ScIr3B(110) surface in No. 221 was studied in r2SCAN, where its WF equals 4.65 eV.
Ti6TlBi(211) surface in No. 200 was studied in r2SCAN, where its WF equals 3.70 eV.
ScRh4In3(001) surface in No. 139 was studied in r2SCAN+rVV10, where its WF equals 4.19 eV.
Ti5O2(22-1) surface in No. 15 was studied in r2SCAN, where its WF equals 3.88 eV.
Ca3Cu4Si4(017) surface in No. 71 was studied in r2SCAN, where its WF equals 3.76 eV.
Within r2SCAN, Ru2O5(11-1) surface in No. 15 is found to have a WF of 6.64 eV.
The (210) surface of CsCl-type LiAg in Pm-3m was studied in r2SCAN, where its WF equals 3.35 eV.
Within r2SCAN, the (210) surface of A15 V3Ge in Pm-3n is found to have a WF of 4.22 eV.
Within r2SCAN, Sr2CaSn2N2(101) surface in No. 11 is found to have a WF of 2.55 eV.
Within r2SCAN, Cu3Ag2(001) surface in No. 129 is found to have a WF of 4.23 eV.
Ta2PtBe2(211) surface in No. 127 was studied in r2SCAN, where its WF equals 4.51 eV.
Within r2SCAN, the (103) surface of HfTa2C3 in Immm is found to have a WF of 3.34 eV.
The (0001) surface of As3TeSe2 in P-3m1 was studied in r2SCAN+rVV10, where its WF equals 4.07 eV.
Sc5MgIn3(11-22) surface in No. 193 was studied in r2SCAN, where its WF equals 3.81 eV.
Within r2SCAN, Fe4CoB2P(102) surface in No. 140 is found to have a WF of 4.69 eV.
The (021) surface of YAuIn2 in Cmcm was studied in r2SCAN, where its WF equals 3.58 eV.
Fe3Ir4(001) surface in No. 139 was studied in r2SCAN, where its WF equals 5.25 eV.
CuPS(011) surface in No. 62 was studied in r2SCAN+rVV10, where its WF equals 5.32 eV.
Within r2SCAN, the (11-20) surface of SrCo2Ga3 in P6/mmm is found to have a WF of 3.96 eV.
RbPb2Sn2(100) surface in No. 139 was studied in r2SCAN+rVV10, where its WF equals 3.53 eV.
Within r2SCAN+rVV10, Nd2N(10-17) surface in No. 166 is found to have a WF of 2.82 eV.
Within r2SCAN, YSc2S4(010) surface in No. 65 is found to have a WF of 3.68 eV.
Within r2SCAN, the (20-1) surface of Ti5Os in C2/m is found to have a WF of 3.51 eV.
Within r2SCAN, La5Hg2(011) surface in No. 15 is found to have a WF of 2.91 eV.
Within r2SCAN, Fe13Si2(10-1) surface in No. 2 is found to have a WF of 4.14 eV.
Th3OsTe2(001) surface in No. 12 was studied in r2SCAN, where its WF equals 4.43 eV.
MgIrO4(11-1) surface in No. 14 was studied in r2SCAN, where its WF equals 6.76 eV.
Li3Sr3Ni4N4(103) surface in No. 71 (spin polarisation off) was studied in LDA, where its WF equals 2.51 eV.
The (112) surface of Nb5Ga3 in I4/mcm was studied in r2SCAN, where its WF equals 3.78 eV.
Y6CN2(20-1) surface in No. 12 was studied in r2SCAN, where its WF equals 4.00 eV.
Within r2SCAN, the (10-10) surface of sudburyite (PdSb) in P63/mmc is found to have a WF of 4.68 eV.
Within r2SCAN, CaGdPd2As2(11-28) surface in No. 194 is found to have a WF of 4.04 eV.